## bare (0001) surface of α-Al$_{2}$O$_{3}$, ordered monolayer of the thiol C11H24OS (R-SH → RS* + H*, R = 11-hydroxyundecyl, H* on a surface anion)
r²SCAN+rVV10 on rev-vdW-DF2 geometries results
remark: not checked against measurements; a small difference, which magnifies errors
differential reaction energy per molecule from 2.56 to 3.41 molecules/nm² (negative = favorable): -2.5 eV
differential reaction energy per molecule from 3.41 to 5.11 molecules/nm² (negative = favorable): -2.3 eV

## bare anatase TiO2(101), ordered monolayer of the phosphonic acid C12H11O3P (R-PO(OH)2 → RPO3H* + H*, R = biphenyl-4-yl, H* on a surface anion)
rev-vdW-DF2 results
remark: not checked against measurements; a small difference, which magnifies errors
differential reaction energy per molecule from 2.58 to 3.45 molecules/nm² (negative = favorable): -3.1 eV

## pristine Mo(110), inhibitor layer of 3-hexyne (bound by hexyne → C6H9* + ½ H2), 1.54 nm² cell
r²SCAN+rVV10 results
remark: this method missed its lab check on layers' densities and losses
differential adsorption reaction energy per molecule, 0 → 0.7 molecules/nm² (negative = exothermic): -3.76 eV
differential adsorption reaction energy per molecule, 0.7 → 1.3 molecules/nm² (negative = exothermic): -3.72 eV
differential adsorption reaction energy per molecule, 1.3 → 2 molecules/nm² (negative = exothermic): -3.54 eV
differential adsorption reaction energy per molecule, 2 → 2.6 molecules/nm² (negative = exothermic): -3.50 eV
differential adsorption reaction energy per molecule, 2.6 → 3.3 molecules/nm² (negative = exothermic): -2.00 eV
differential adsorption reaction energy per molecule, 3.3 → 3.9 molecules/nm² (negative = exothermic): -1.28 eV

## bare TiN(100), inhibitor layer of butanoic acid (bound by nPrCOOH → C4H7O2* + ½ H2), 1.78 nm² cell
optB88-vdW//r²SCAN+rVV10 results
remark: r2SCAN+rVV10 missed its lab check on layers' densities and losses; its electronic state is in doubt
differential adsorption reaction energy per molecule, 0 → 0.6 molecules/nm² (negative = exothermic): -2.51 eV
differential adsorption reaction energy per molecule, 0.6 → 1.1 molecules/nm² (negative = exothermic): -2.62 eV
differential adsorption reaction energy per molecule, 1.1 → 1.7 molecules/nm² (negative = exothermic): -2.65 eV
differential adsorption reaction energy per molecule, 1.7 → 2.2 molecules/nm² (negative = exothermic): -2.73 eV
differential adsorption reaction energy per molecule, 2.2 → 3.4 molecules/nm² (negative = exothermic): -2.78 eV
differential adsorption reaction energy per molecule, 3.4 → 3.9 molecules/nm² (negative = exothermic): -2.60 eV

## pristine Ru(0001), inhibitor layer of pivalic acid (bound by tBuCOOH → C5H9O2* + ½ H2), 1.57 nm² cell
rev-vdW-DF2//r²SCAN+rVV10 results
remark: r2SCAN+rVV10 missed its lab check on layers' densities and losses
differential adsorption reaction energy per molecule, 0 → 0.6 molecules/nm² (negative = exothermic): -1.49 eV
differential adsorption reaction energy per molecule, 0.6 → 1.3 molecules/nm² (negative = exothermic): -1.52 eV
differential adsorption reaction energy per molecule, 1.3 → 1.9 molecules/nm² (negative = exothermic): -1.49 eV
differential adsorption reaction energy per molecule, 1.9 → 2.5 molecules/nm² (negative = exothermic): -1.50 eV
differential adsorption reaction energy per molecule, 2.5 → 3.2 molecules/nm² (negative = exothermic): -1.28 eV
differential adsorption reaction energy per molecule, 3.2 → 3.8 molecules/nm² (negative = exothermic): -0.47 eV

## pristine Cu(111), inhibitor layer of tris(dimethylamino)(methyl)silane (bound by SiMe(NMe2)3 → SiC7H20N3* + ½ H2), 1.48 nm² cell
RPBE//r²SCAN+rVV10 results
remark: r2SCAN+rVV10 missed its lab check on layers' densities and losses; this layer may not form
differential adsorption reaction energy per molecule, 0 → 0.7 molecules/nm² (negative = exothermic): 2.32 eV
differential adsorption reaction energy per molecule, 0.7 → 1.3 molecules/nm² (negative = exothermic): 0.84 eV

## a-HfO$_{2}$ with an OH site density of 6.7 sites/nm², inhibitor layer of benzenethiol (bound by PhSH + OH* → C6H5S* + H2O), 1.19 nm² cell
ωB97M-V//r²SCAN+rVV10 results
remark: r2SCAN+rVV10 missed its lab check on layers' densities and losses; one patch of a glass that a learned potential made
differential adsorption reaction energy per molecule, 0 → 0.8 molecules/nm² (negative = exothermic): -0.30 eV
differential adsorption reaction energy per molecule, 0.8 → 1.7 molecules/nm² (negative = exothermic): -0.18 eV
differential adsorption reaction energy per molecule, 1.7 → 2.5 molecules/nm² (negative = exothermic): -0.19 eV
differential adsorption reaction energy per molecule, 2.5 → 3.3 molecules/nm² (negative = exothermic): -0.16 eV

## pristine W(110), inhibitor layer of pinacolborane (bound by HBpin → BC6H12O2* + ½ H2), 1.48 nm² cell
optB88-vdW//r²SCAN+rVV10 results
remark: r2SCAN+rVV10 missed its lab check on layers' densities and losses; this form may be reached only by further steps
differential adsorption reaction energy per molecule, 0 → 0.7 molecules/nm² (negative = exothermic): -1.81 eV
differential adsorption reaction energy per molecule, 0.7 → 1.3 molecules/nm² (negative = exothermic): -1.90 eV
differential adsorption reaction energy per molecule, 1.3 → 2 molecules/nm² (negative = exothermic): -1.74 eV
differential adsorption reaction energy per molecule, 2 → 2.7 molecules/nm² (negative = exothermic): -0.71 eV

## methylated a-SiO$_{2}$ representing SiOCH, with surface densities of 2.8 nm⁻² for Si-CH$_{3}$ and 1.4 nm⁻² for OH, inhibitor layer of phenol (bound by phenol → C6H5O* + H*, opening a bond of the surface), 1.45 nm² cell
rev-vdW-DF2//r²SCAN+rVV10 results
remark: r2SCAN+rVV10 missed its lab check on layers' densities and losses; one patch of a glass that a learned potential made; the slab may have a lower form; this layer may not form
differential adsorption reaction energy per molecule, 0 → 0.7 molecules/nm² (negative = exothermic): -0.87 eV
differential adsorption reaction energy per molecule, 0.7 → 1.4 molecules/nm² (negative = exothermic): -0.72 eV
differential adsorption reaction energy per molecule, 1.4 → 2.1 molecules/nm² (negative = exothermic): -1.01 eV
differential adsorption reaction energy per molecule, 2.1 → 2.8 molecules/nm² (negative = exothermic): -0.41 eV
differential adsorption reaction energy per molecule, 2.8 → 3.4 molecules/nm² (negative = exothermic): -0.75 eV

## a-Si$_{3}$N$_{4}$ (F: 4.3 nm⁻², NH: 4.3 nm⁻²), inhibitor layer of butanethiol (bound by BuSH → C4H9S* + H*, opening a bond of the surface), 1.16 nm² cell
r²SCAN+rVV10 results
remark: this method missed its lab check on layers' densities and losses; one patch of a glass that a learned potential made; sensitive to the site; the slab has a lower form; this layer may not form
differential adsorption reaction energy per molecule, 0 → 0.9 molecules/nm² (negative = exothermic): -1.67 eV
differential adsorption reaction energy per molecule, 0.9 → 1.7 molecules/nm² (negative = exothermic): -1.11 eV
differential adsorption reaction energy per molecule, 1.7 → 2.6 molecules/nm² (negative = exothermic): -0.30 eV